With HISS, we obtain for an O vacancy near the interface of SiO2 on Si3N4 (model 2) (a-SiO₂ side, 4.2 Å from interface 1, site with 2 Si nearest neighbors) (remark: one site in one model; a metastable level in HSE06; the same calculation in HSE06 missed its lab check) a defect level (+2/+1) above EV of a-Si₃N₄ of 1.62 eV. Calculations on Sr at the Zr position neighboring the O vacancy (Sr_Zr–V_O) in monoclinic ZrO₂ (P2₁/c) (charge +1, spin 1/2, on the O site with 3 Zr at a mean 2.09 Å, about C1 symmetry, nucleus: O with 4 Zr at 2.17 to 2.27 Å, 2.82 Å from the atom with the most spin) with r²SCAN on HSE06 geometries (remark: this charge is never the stable one) yield a ¹⁷O nuclear quadrupole coupling e²Qq/h of -0.93 MHz and a spin density integrated over the atom's Voronoi cell of 0.024 electrons. Calculations on an intermediate in the gas-phase ligand-exchange reaction Ti(CH₃)Cl₃ + Al(C₂H₅)₃ → Ti(C₂H₅)Cl₃ + Al(C₂H₅)₂(CH₃) (singlet state, after bond formation but before bond cleavage) with PW6B95-D3(BJ)//ωB97X-D3(BJ) (remark: not checked against measurements) yield an enthalpy relative to the separated reactants at 298 K of -53.3 kJ/mol. Calculations on the band of the symmetric C-H stretch of CH3 bonded to Si (3 modes per cell) at the reacting site after the step N-H* + SiMe3(NMe2) → N-SiMe3* + HNMe2 on aminated m-HfO₂(001) (bridging NH₂: 3.8 nm⁻², bridging OH: 3.8 nm⁻²) (supercell cross-section 1.1 nm²) with rev-vdW-DF2 (remark: such values missed their lab check in r2SCAN+rVV10; the product may have lower forms) yield an intensity-weighted band center in the harmonic approximation of 2923 1/cm. Calculations on B on Mg's site next to Sc on Mg's site in MgO (Fm-3m) (in its lowest form at each charge) with hybrid DFT (HSE06) (remark: the supercell may bias an open shell's anisotropy; not checked against measurements) yield a ΔEf (q = +1, EF = E_VBM) at a hydrostatic volume change ΔV/V0 = -1.5% of 90 meV, a ΔEf (q = +1, EF = E_VBM) at a hydrostatic volume change ΔV/V0 = +1.5% of -90 meV, a formation energy relative to the unstrained crystal at -2% biaxial strain in the (001) plane, most stable orientation, defect charge +1, Fermi energy at the valence band edge of 179 meV, a formation energy relative to the unstrained crystal at +2% biaxial strain in the (001) plane, most stable orientation, defect charge +1, Fermi energy at the valence band edge of -158 meV, an E_form(ε = -1%) − E_form(ε = 0), uniaxial σ ∥ [110], q = +1, EF = EV, lowest-energy orientation of 38 meV and an E_form(ε = +1%) − E_form(ε = 0), uniaxial σ ∥ [110], q = +1, EF = EV, lowest-energy orientation of -30 meV. Calculations on a bilayer of WSiGeN4 (N-Si-N-W-N-Ge-N from the bottom) on WSi2N4 in AbBcBbA AbBcBbA stacking (stacking listed bottom to top, anions in uppercase, layers strained to a common in-plane lattice constant) with DFT (LDA) (remark: not checked against measurements) yield an E − E(AbBcBbA BcCaCcB) of 44.67 meV per unit cell, an interlayer gap Δz between the interfacial atomic planes of 3.645 Å and an electrostatic potential jump from the vacuum below to the vacuum above of -537.6 mV. With harmonic transition-state theory on r²SCAN+rVV10//rev-vdW-DF2, we obtain for the reaction Ru(CH3)Cp(CO)2* → Ru(CH3)Cp(CO)* + CO* on Ru(0001) precovered with 1.9 (Cp) per nm² (cell cross-section 1.59 nm^2) (remark: the same calculation in rev-vdW-DF2 missed its lab check on clean surfaces' barriers; may be too fast, as any rise to the separated fragments isn't counted) a 200 °C forward rate constant, log10(k/s⁻¹) of 9.9, a 300 °C forward rate constant, log10(k/s⁻¹) of 10.6, a 400 °C forward rate constant, log10(k/s⁻¹) of 11.0 and a log10 of the reactive sticking coefficient at 300 °C, neglecting site blocking by the layer of 0.0. Calculations on the reaction Na-O + H2 → Na-H + H-O of one molecule with one Na-O bond in amorphous Na2Si2O5 (at one 2.23 Å bond picked as typical, with the attacked Na bonded to 5 O, and the leaving O to 1 Si and 3 Na at angles of 97°, 97° and 134° to the bond) with rev-vdW-DF2 on r²SCAN+rVV10 geometries (remark: not checked against measurements; a learned potential made the glass; the search is unsure in glasses with a metal) yield a ΔE(free molecule + empty glass → pre-reaction complex) of -0.08 eV. Calculations on an O atom (bonded to 3 In and 1 Zn at 2.10 to 2.30 Å) in amorphous InZnO_x (In/Zn = 2/1) (quenched sample no. 7, free of defects) with r²SCAN with semicore states (remark: such values missed their lab check; a learned potential made the glass) yield a ¹⁷O C_Q of 1.36 MHz. Calculations on 2D α-In₂Se₃-like GaInS₂Se with the bottom-to-top atomic sequence S-Ga-Se-In-S (vs. polar structure (tetrahedral metal below), AbCaB phase with octahedral metals and centred middle anion, lattice relaxed separately) with DFT (LDA) (remark: not checked against measurements) yield a relative energy (polar phase set to zero) of 193.04 meV per 5-atom cell. Calculations on an O atom (bonded to 2 In and 2 Zn; 1.91 Å from the defect) at interstitial H (charge -1; as a hydroxyl; nearest metals Zn at 2.4 Å, In at 2.4 Å, Zn at 2.4 Å, In at 2.5 Å and Zn at 2.9 Å) in In-Ga-Zn oxide (amorphous, 5:1:6 metal atomic ratio) with LAK on r²SCAN geometries (remark: such values missed their lab check; a learned potential made the glass; the structure isn't a minimum in HSE06; it may ionize in a larger cell; metals trap two of the electrons, and in HSE06 such forms are almost never as stable as charge +1) yield a ¹⁷O C_Q of 3.89 MHz. With r²SCAN-D4/SMD//B3LYP-D4, we obtain for the Si-C bond-breaking step in wet etching of low-k SiCOH (modeled by the Si(OH)₃-CH₃ cluster) by HF in water (A-type (associative) path, +1 explicit H2O, 1 M etchant) (remark: this method missed its lab check) an activation free energy at 25 °C (largest rise from the reactants or any earlier minimum) of 163.0 kJ/mol and a log10 of the per-bond transition state theory rate in s⁻¹ at 25 °C in 1 M etchant of -15.8. Calculations on Cl-terminated Ge(100)-(2×1), one Cl per dimer atom, after substituting F for 3.1 Cl per nm² (1.28 nm^2 surface supercell) with r²SCAN+rVV10 (remark: from a provisional projection) yield an avg. ICOHP (Ge–Ge back bonds, intact), before modification, surface Ge binding 1 added F of -4.98 eV and a post-modification mean ICOHP of surviving Ge-Ge back bonds at surface Ge bonded to 1 added F of -5.09 eV. Calculations on a shorted metal-ferroelectric-metal structure of Pca2_1 Hf₀.₅Zr₀.₅O₂(001) with Ta(110) as top and bottom electrodes (monodomain ferroelectric 8 cation layers thick, bcc Ta strained to be commensurate with it, ordered cation sublattice, sharp interfaces, zero of polarization at cubic fluorite) with TASK on r²SCAN+rVV10 geometries (remark: not checked against measurements) yield an internal electric field along the film normal (positive along the polarization) of 3.6 MV/cm. Calculations on Be at the B position neighboring H at an interstitial site (Be_B–Hᵢ) in zinc-blende BAs (charge 0, Cs symmetry, local vibrational mode: the 3rd highest of 5) with RPBE at r²SCAN's lattice (remark: may lie within the host's longitudinal optical band) yield a harmonic wavenumber for a supercell of 64 lattice sites with single-k-point sampling of 748 1/cm. Calculations on the reaction RhCp(CO)2* → Rh(cyclo[CCHCHCHCH])(CO)2* + H* on Rh(211) precovered with 7.9 O per nm² (cell cross-section 1.78 nm^2) with r²SCAN+rVV10//rev-vdW-DF2 (remark: the same calculation in rev-vdW-DF2 missed its lab check on clean surfaces' barriers; the layer rearranges into a higher form than its reference, and a lower one may exist; the clean surface was searched harder than the layer; the slab's lower magnetic state isn't used) yield an ETS(covered) − ETS(clean), both relative to the gas phase of 2.90 eV. Calculations on a Cl atom (in Cl3Zr; bonded to Zr, and to Al of the surface) of reacted ZrCl4 (split into Cl3Zr (on Al and O) and Cl (on Al)) on bare amorphous Al2O3 (coverage 0.90 per nm²) with r²SCAN ΔSCF on r²SCAN+rVV10 geometries (remark: not checked against measurements; one small patch, and a learned potential made the glass; other products may be lower) yield a Cl 2p3/2 XPS chemical shift referenced to the Cl atom bonded to Zr in the free ZrCl₄ molecule of 0.06 eV, a Cl 2p3/2 binding-energy shift excluding final-state relaxation, relative to Cl bound to Zr in gaseous ZrCl₄ of 0.70 eV and a core-hole screening part of the Cl 2p3/2 CLS relative to Cl bonded to Zr in an isolated ZrCl₄ molecule of -0.64 eV. With r²SCAN on r²SCAN+rVV10 geometries, we obtain for 2H-WSe₂:Cl (P63/mmc, [Cl] = 3.2×10²⁰ cm⁻³, 1% of Se sites) (bulk layered host at its undoped r2SCAN+rVV10 lattice constants, regularly spaced neutral dopants, without spin-orbit effects) (remark: the same calculation in HSE06 missed its lab check) a m*_opt (electrons) of 0.644 m_0 and an unscreened free-carrier plasma energy of 0.831 eV. With DFT-PBEsol, we obtain for N in an interstitial site at the Σ5 (210)[001] symmetric tilt grain boundary of fcc Cu (GB coverage of one N atom per 0.14 nm², uniaxial strain along the GB normal at 0 K with no lateral strain, 30-site bicrystal supercell, shortest dimension 3.6 Å, 12 Å between GBs, zero strain at the solute-free bicrystal length, positive in tension) a tensile stress at 0% strain of -7.3 GPa, a tensile stress at 3% strain of -0.2 GPa, a tensile stress at 6% strain of 5.7 GPa, a tensile stress at 9% strain of 9.6 GPa and a tensile stress at 12% strain of 12.4 GPa. Calculations on gaseous WO(OH)Cl2F with ωB97X-D3(BJ) yield an electric dipole magnitude of 2.97 D. Calculations on an adsorbed Cp layer on the Al-terminated NiAl(100) surface (cell cross-section 1.0 nm^2) with rev-vdW-DF2 (remark: a forced packing, past saturation) yield a φ (coverage 5.0 nm⁻²) of 3.70 eV, a mean Bader charge per adsorbate at 5.0 per nm² of -1.03 e, a φ (coverage 6.0 nm⁻²) of 3.44 eV and a mean Bader charge per adsorbate at 6.0 per nm² of -0.79 e. Calculations on a bilayer of GaSe-type Ga2SSe (S-Ga-Ga-Se from the bottom) on PtSe2 in AbC AccA stacking (stacking listed bottom to top, anions in uppercase, layers strained to a common in-plane lattice constant) with HSE06 on r²SCAN+rVV10 geometries (remark: not checked against measurements) yield a valence-band maximum (VBM) at Γ vs. vacuum above the slab of -5.744 eV, a contribution of layer 1 from the bottom to the valence band maximum of 100 %, a contribution of layer 2 from the bottom to the valence band maximum of 0.00 %, an E_CBM − E_vac(top) at 0.44 of the way from Γ to M of -3.799 eV, a layer 1 contribution to the CBM (layers counted from the bottom) of 96 % and a layer 2 contribution to the CBM (layers counted from the bottom) of 4 %. Calculations on randomly placed Cu atoms on Ta sites in Ta₂N (P3̄m1) (Ta-site fraction 18%, overall site fraction 12.1/100) with DFT-PBEsol yield a smallest nearest-neighbour separation between copper atoms of 2.41 Å, a minimum Cu–N nearest-neighbor distance of 2.07 Å, a minimum Cu–Ta nearest-neighbor distance of 2.57 Å, a smallest nearest-neighbour separation between nitrogen atoms of 2.86 Å, a minimum N–Ta nearest-neighbor distance of 1.94 Å and a smallest nearest-neighbour separation between tantalum atoms of 2.85 Å. With hybrid DFT (HSE06), we obtain for As on Si's site next to S on O's site in α-quartz SiO2 (P3221) (charge 0, spin 1/2, about C1 symmetry, nucleus: O with 1 Si at 1.62 Å and 1 As at 1.75 Å, 3.03 Å from the atom with the most spin) an oxygen-17 hyperfine interaction tensor eigenvalue closest to zero of -14.5 MHz, a ¹⁷O HFC principal value Aii (second largest in magnitude) of -15.9 MHz, an oxygen-17 hyperfine interaction tensor eigenvalue farthest from zero of -22.3 MHz and a core-polarization contribution to the ¹⁷O isotropic hyperfine coupling constant of 0.48 MHz. With r²SCAN with a full core hole, we obtain for an O atom (neighbours Ga at 1.82 Å (which has 4 O), Zn at 1.95 Å (4 O), In at 2.02 Å (6 O), In at 2.61 Å (6 O); 3.82 Å from the defect) at an O vacancy (charge +2; the missing O was bonded to 1 In, 1 Ga and 1 Zn; nearest metals Zn at 2.3 Å, In at 3.3 Å, Ga at 3.3 Å and In at 3.6 Å) in a-InGaZnO₄ (low density, 4.75 g/cc) (1 eV line broadening, absolute energy scale set by the measured peak of ZnO) (remark: such values missed their lab check; a learned potential made the glass) an O K-edge absorption onset at a cross section of 0.25 Mb of 532.06 eV, an O K-edge XAS intensity-weighted average energy (IWAE, 528–548 eV) of 538.73 eV, an oxygen K-edge absorption peak energy (1st of 4 peaks) of 533.4 eV, an O K-edge photoabsorption peak location (no. 2 of 4) of 535.5 eV, an O K-edge absorption peak energy (3rd of 4 peaks) of 537.6 eV and an O K-edge XAS peak position (4th of 4 peaks) of 543.1 eV. With TASK on r²SCAN geometries, we obtain for MgZnO₂ (Pmc2₁) with Si replacing 3.12% of the Zn atoms, a dopant density of 6.6×10²⁰ cm⁻³ (ordered alloy, periodically repeated neutral dopants, lattice constants fixed at the undoped r2SCAN values, no SOC) (remark: not checked against measurements) an EF − EC of 1.036 eV. Calculations on the gas-phase protolytic release of EtCpH from (EtCp)Rh(CO)2 by CH₃OH, leaving Rh(CH₃O)(CO)₂ (EtCpH: 1-ethylcyclopentadiene) with ωB97X-D3(BJ) yield a length of the newly formed Rh–O bond in the first product of 1.88 Å, a MBO(Rh–O) for the new bond in the first product of 0.69, a partial atomic charge (Hirshfeld) on Rh in product 1 of 0.31 e, a new H–C bond length in the second product of 1.11 Å and a Mayer bond order of the second product's new hydrogen–carbon bond of 0.92. Calculations on a Ga atom (with a share of the trapped electrons; neighbours O at 1.87, 1.91 and 1.93 Å; nearest metal Zn at 2.51 Å; 1.66 Å from the defect) at an O vacancy (charge 0; the missing O was bonded to 1 Ga and 3 Zn; nearest metals Zn at 1.4 Å, Ga at 1.7 Å, Zn at 1.9 Å, Zn at 2.4 Å and Zn at 3.4 Å) in amorphous Ga-Zn oxide (Ga:Zn = 1:2) with r²SCAN ΔSCF (remark: not checked against measurements; a learned potential made the glass) yield a Ga 2p BE shift vs. mean Ga BE of the defect-free film of -0.55 eV. With rev-vdW-DF2//r²SCAN+rVV10, we obtain for the etch step (*N)2GeF2 + HF(g) → (*N)GeF3···*NH (HF adding across the Ge-N back bond; once the site has reacted with 1 HF; Ge in place of the reacting Si atom; the site also has a dative bond to *NH2) on β-Si₃N₄(0001) with 6.0 × 10^14 cm⁻² NH₂ and 6.0 × 10^14 cm⁻² NH (1.50 nm^2 surface supercell) (remark: r2SCAN+rVV10 missed its lab check on barriers) an intrinsic activation energy (relative to the adsorbed reactant) of 0.75 eV, an energy of the TS referenced to the separated reactants of -0.12 eV and an activation energy of the reverse reaction of 0.35 eV. Calculations on gaseous BBrI (name: bromoiodoboron) with binary-encounter-Bethe (BEB) theory on Hartree-Fock orbitals with an ωB97M-V threshold (remark: this method missed its lab check) yield a peak electron-impact TICS of 10.9 Å². Calculations on an O atom (bonded to 1 In and 3 Zn; 3.75 Å from the defect) at an O vacancy holding one H (charge +1; as H on metal; the missing O was bonded to 1 In and 3 Zn; nearest metals Zn at 2.0 Å, Zn at 2.2 Å, In at 2.6 Å, Zn at 2.7 Å and Zn at 3.2 Å) in amorphous InZnO_x (In/Zn = 1/5) with DFT (r2SCAN) (remark: such values missed their lab check; a learned potential made the glass) yield a ¹⁷O C_Q of -2.73 MHz and a quadrupolar asymmetry parameter ηQ of 0.08. With DFT (r2SCAN), we obtain for In at the Zn position (In_Zn) in ordered Mg₀.₁₂₅Zn₀.₈₇₅Se (F4̄3m) (atomically ordered alloy, substitution at the 4b Wyckoff site, 4 neighbouring Se atoms, average site–Se distance 2.47 Å) (remark: this charge state isn't settled) a shortest In–Se separation, defect charge 0 of 2.73 Å and an off-centre displacement of the In atom at charge 0 of 0.07 Å.